transition-state theory on r2SCAN+rVV10 (no better than guessing on published processes) predicts that the initial uptake of tricarbonyl(trimethylenemethane)ruthenium after the inhibitor butylamine (100 Pa; a full layer wherever it stays) on bare Ru(0001) versus methylated amorphous SiO2 (a model of SiOCH), with 2.8 Si-CH3 and 1.4 OH per nm² (precursor at 10 Pa) (remark: this method missed its lab check on sticking probabilities; first steps on ideal surfaces, not a film's selectivity; one patch of a glass that a learned potential made; the limits are for a further step that takes 1 s or no time; the slab may have a lower form; this approach missed its lab check on selectivity; uptake on Ru(0001) is rough; uptake on SiOCH may be too low) has a lower bound on log10 of the ratio of uptake rates, Ru(0001) to SiOCH, at 250 °C of 7.8, a lower bound on log10 of the ratio of uptake rates, Ru(0001) to SiOCH, at 350 °C of 6.4, an upper end of the range of log10(rate on Ru(0001) / rate on SiOCH) for uptake at 250 °C of 9.2 and an upper end of the range of log10(rate on Ru(0001) / rate on SiOCH) for uptake at 350 °C of 9.8.